r2SCAN (VASP) run on indium(III) phosphide (#216), In-site Ge at the (111) ISF, charge state +1 finished: net atomic charge of Ge from Bader analysis, site nearest the fault plane = 0.7 e, minimum Ge–P separation for the site nearest the fault plane = 2.385 Å, Ge off-site displacement (site nearest the fault plane) = 0.01 Å, Bader charge of Ge far from the fault = 0.7 e, distance from Ge to its nearest P neighbor in the bulk-like region far from the fault = 2.382 Å, distance of the Ge atom from its ideal site in the bulk-like region far from the fault = 0.00 Å
scalar-relativistic r2SCAN run on boron–krypton neutral-atom pair in isolation, most stable electronic state found finished: E(next) − E(lowest) for the electron configurations found at R = 1.6 Å = 0.46 eV, E(next) − E(lowest) for the electron configurations found at R = 1.8 Å = 0.87 eV, E(next) − E(lowest) for the electron configurations found at R = 2.6 Å = 0.76 eV, E(next) − E(lowest) for the electron configurations found at R = 2.8 Å = 0.48 eV, E(next) − E(lowest) for the electron configurations found at R = 3 Å = 0.29 eV
DFT-LDA run on antipolar orthorhombic (Pbca) HfO2 with Ca on 3.12% of the cation sites and compensating vacancies on 1.56% of the O sites, clamped to the polar phase's (111) plane at -3% biaxial strain, in its own lowest orientation, one quasi-random Hf31CaO63 cell (remark: not checked against measurements) finished: relative energy with respect to the ferroelectric Pca2_1 film = -26.8 meV per formula unit
transition-state theory on optB88-vdW//r2SCAN+rVV10 run on bare TiN(100), (2,4-dimethylpentadienyl)(ethylcyclopentadienyl)ruthenium adsorbed on a full inhibitor layer of butanethiol (bound by BuSH → C4H9S* + ½ H2; 5.6 per nm²), 1.78 nm² cell (remark: not checked against measurements; the reference layer relaxed to a lower form; with estimated vibrations) finished: log10(k_des/s⁻¹) for molecular desorption at 150 °C = 12.9
ωB97M-V//ωB97X-D3(BJ) run on dissociative electron attachment to gas-phase PbOF₂ yielding O⁻ and PbF₂ (remark: not checked against measurements) finished: thermochemical threshold at 0 K = -1.03 eV
PBEsol ΔSCF on r2SCAN+rVV10 geometries run on low-cristobalite SiO₂ (101) facet terminated by single silanols at 4.9/nm², C atom (bonded to 3 H and N; one of 2 alike) of intact adsorbed AlH3(NEtMe2), coverage 0.61 × 10¹⁴ cm⁻² (remark: its lab check passed, but had no case like this) finished: C 1s binding energy (referenced to the vacuum level of the adsorbate-free surface, calibrated to one measured line) = 291.62 eV
r²SCAN run on interstitial H in amorphous InGaZnO4 of low density (5.24 g/cm³), 168-atom sample no. 6, Fermi level at the conduction band minimum, against ½H2 (remark: a learned potential made the glass; the activation energy is too high, to judge by measurements) finished: combined formation (lowest) and long-range migration energy, E_f + E_b, in the +1 charge state = 0.37 eV
PBE0-D3(BJ)//ωB97X-D3(BJ) run on gas-phase dissociative ionization e⁻ + V(NEtMe)3 → V(NEtMe)2⁺ + NEtMe + 2 e⁻ (remark: not checked against measurements) finished: thermochemical threshold at 0 K = 8.64 eV
transition-state theory on r2SCAN+rVV10 (no better than guessing on published processes) run on bare Ru(0001) surface relative to amorphous HfO₂ with 6.7 OH nm⁻², initial uptake of (cyclopentadienyl)tris(dimethylamido)hafnium after the inhibitor trimethoxy(propyl)silane (100 Pa; a layer with a one-molecule gap in each cell wherever it stays), precursor partial pressure 10 Pa (remark: this method missed its lab check on sticking probabilities; first steps on ideal surfaces, not a film's selectivity; one patch of a glass that a learned potential made; this approach missed its lab check on selectivity; uptake on Ru(0001) may be too high) finished: log10(R_Ru(0001)/R_HfO₂) for uptake at 150 °C = 16.2
r²SCAN run on body-centered cubic molybdenum, V_Mo-Ti_Mo associate, at the energy minimum of the migration path (remark: a rival form or path lies close; the same calculation in PBEsol missed its lab check) finished: trace of the relaxation volume tensor = -5.6 Å³
rev-vdW-DF2//r2SCAN+rVV10 run on TiO₂(110) (rutile, fluorinated, terminal F: 5.2 nm⁻², bridging F: 5.2 nm⁻²), etch step *TiF2 + HF(g) → *TiF2-F + H (on 1 O) (HF splitting its H-F bond), initial bond lengths of one Ti at the site: Ti–O 1.86, 1.90, 1.90, 2.02 Å and Ti–F 1.97, 1.97 Å, 1.15 nm² cell (remark: not checked against measurements; other bonds change too; sensitive to the slab's thickness; the surface is metastable, as it has a lower form) finished: overall reaction energy of the same dissociative step from non-interacting reactants to the most stable final state found (which may not be bonded as written) = -1.06 eV
r²SCAN run on Al at the Σ13 (31-40)[0001] symmetric tilt grain boundary in hcp Ru, one solute atom per 0.83 nm² (remark: this method missed its lab check) finished: min E_seg vs. substitutional solute in bulk Ru (E_seg < 0: segregation favored) = -0.74 eV
r2SCAN-D4//PBE0-D3(BJ) run on the gas-phase reaction CH2CHCHCH2 → CH2CCCH2 + H2 (remark: the same calculation in ωB97M-V missed its lab check on main-group barriers) finished: ΔH‡_298 (single step) = 450.7 kJ/mol
r2SCAN-D4/SMD//B3LYP-D4 run on the aqueous cleavage of the Ga-N bond of [Ga(OH)3-NH2]⁻ (a cluster model of GaN in an alkali) by water, 3 further explicit waters, in pure water, hydrolysis (remark: this method missed its lab check; includes the metal's uptake of water; the metal may hold too few waters) finished: reactant-complex free energy at 25 °C, referenced to the free reactants = -45.9 kJ/mol, Gibbs free energy of activation for Ga–N bond cleavage at 25 °C relative to the separated reactants = -36.4 kJ/mol, free energy of the product complex with respect to the isolated reactants at 25 °C = -50.4 kJ/mol
HSE run on diamond cubic Si (Fd-3m), In on Si's site next to interstitial Fe, charge +1, spin 2, about Cs symmetry, nucleus: In with 4 Si at 2.50 to 2.65 Å and 1 Fe at 2.77 Å, part of the defect, 2.77 Å from the atom with the most spin (remark: the isotropic part lacks core polarization) finished: ¹¹⁵In isotropic hyperfine constant = -7.38 MHz, axial hyperfine parameter b for indium-115 (with A∥ = a + 2b) = 16.9 MHz
scalar-relativistic ωB97M-V run on sodium–sulfur neutral-atom pair in isolation, lowest electronic state found, relative to the separated-atom limit (remark: not checked against measurements) finished: interaction energy at a separation of 1.5 Å = 5.862 eV, interaction energy at a separation of 1.6 Å = 3.327 eV, interaction energy at a separation of 1.8 Å = 0.160 eV, interaction energy at a separation of 2 Å = -1.477 eV, interaction energy at a separation of 2.2 Å = -2.370 eV
PBEsol (partly with r2SCAN force constants) + T-matrix and Boltzmann transport run on β-gallium(III) oxide, point defect Cr_Ga, uncharged, at the octahedral gallium position, 3 unpaired e⁻, 1×10²⁰ defects per cm³ (remark: the same calculation in r2SCAN missed its lab check; leaves out scattering by the defect's spin or reorientation; the longest shear waves are probably too slow) finished: average mass-only phonon-defect scattering rate at 1 THz = 0.0059 ns⁻¹
r²SCAN run on gallium zinc oxide (amorphous, 1 Ga per 2 Zn), O atom (bonded to 1 Ga and 3 Zn; 2.63 Å from the defect) at an O vacancy holding two H (charge +2; as one H on metal and a hydroxyl; the missing O was bonded to 1 Ga and 3 Zn; nearest metals Ga at 1.9 Å, Zn at 1.9 Å, Zn at 2.1 Å, Zn at 2.8 Å and Zn at 3.3 Å) (remark: not checked against measurements; a learned potential made the glass; without the cell's charged background, about 0.2 eV higher per unit of positive charge; with the core hole its sign may differ) finished: initial-state chemical shift of the O 1s binding energy from its mean in the defect-free film = 0.71 eV, initial-state oxygen 1s core-electron binding energy minus that of the same atom without the defect = 0.53 eV
r2SCAN + T-matrix and Boltzmann transport run on alpha-Al2O3 (R-3c), P on O's site, charge -1, no free-carrier scattering, 1e20 defects/cm³, averaged over directions (remark: this method missed its lab check on dopants that give free carriers; the defect's scattering is probably a little low) finished: phonon thermal conductivity k_ph at 300 K for a Casimir length of 20 nm = 10.3 W/m·K, phonon thermal conductivity k_ph at 300 K for a Casimir length of 100 nm = 16.1 W/m·K, phonon thermal conductivity k_ph at 300 K for a Casimir length of 1000 nm = 23.8 W/m·K
r²SCAN run on ZB gallium(III) arsenide, Si_As-S_As associate, charge 0, Cs symmetry, local vibrational mode: the highest of 3 finished: change in harmonic wavenumber when the defect's silicon-28 atom is replaced by silicon-30 = -10.7 cm⁻¹
transition-state theory on ωB97M(2)//ωB97M-V run on gas-phase reaction Se(NMe2)2 + NH3 → Se(NH2)(NMe2) + HNMe2 (remark: not checked against measurements; the barrier from the reactants' complex may be much higher) finished: lg(k′/s⁻¹) at 200 °C and 100 Pa coreactant partial pressure, pseudo-first-order = -13.6, lg(k′/s⁻¹) at 300 °C and 100 Pa coreactant partial pressure, pseudo-first-order = -10.9, lg(k′/s⁻¹) at 400 °C and 100 Pa coreactant partial pressure, pseudo-first-order = -8.9
a mean-field microkinetic model on rev-vdW-DF2 (worse than guessing on published processes) run on thermal ALD of Ir on Ir(111) using Ir(EtCp)(COD) and H₂O₂, doses: 10 Pa for 2 s then 100 Pa for 10 s, with 5 s purges, cod: 1,5-cyclooctadiene (remark: this model missed its lab check; the model has no sink for the precursor's carbon, so any that stays limits growth; no growth of Ir, with solid C favoured; that may be false, as this functional puts deposition too far uphill) finished: net Ir growth per cycle at 100 °C = 0.00 atoms/nm²
HSE06 on r2SCAN+rVV10 geometries run on Hf₀.₅Zr₀.₅O₂ + 3.12 at.% Si (cation basis), orthorhombic Pbca, antipolar, zero pressure, one Zr₁₆Hf₁₅SiO₆₄ SQS (remark: not checked against measurements) finished: relative energy with respect to the ferroelectric Pca2_1 phase = 4.4 meV per formula unit
LAK run on CaCdSn (#189), r2SCAN-optimized geometry (remark: its Fermi surface is small, so slight doping could change this greatly) finished: ρλ along the a axis at constant λ = 203 ×10⁻¹⁶ Ω m², c-axis ρ₀λ figure of merit in the constant-mean-free-path approximation = 292 ×10⁻¹⁶ Ω m², ρ·λ (constant-MFP model, with ρ taken as 3/Tr σ) = 226 ×10⁻¹⁶ Ω m²